Calculated properties

Q: What does r²SCAN give for MnFe6Al3 (P21/m, No. 11)?
A: The shear modulus is 67 GPa and the Young's modulus is 171 GPa.

Task: estimate the r²SCAN result for the Mn2FeGa (110) surface (Imm2, No. 44).
Answer: work function 4.17 eV

Task: estimate the r²SCAN result for Cs36CrAg17Bi18 (P-1, No. 2).
Answer: volume 44.5 Å³ per atom

Q: What does r²SCAN give for Li5BiO (P21/c)?
A: The density is 4.03 g/cm³, the energy above competing phases is 19 meV/atom and the cohesive energy is 3.05 eV/atom.

Task: estimate the r2SCAN+rVV10 result for La2GeTe4 (P4/mmm, No. 123).
Answer: density 6.18 g/cm³, energy above competing phases 317 meV/atom, cohesive energy 4.31 eV/atom and states at Fermi level 0.36 per eV per atom

Task: estimate the r²SCAN result for Ca5Cu4S7 (P-3m1, No. 164).
Answer: volume 19.5 Å³ per atom

Task: estimate the HSE06 result for CuMg4V2O10 (C2/m, No. 12).
Answer: formation energy -2.36 eV per atom

Task: estimate the r²SCAN result for Ni4N (Pm-3m).
Answer: computed band gap 0.00 eV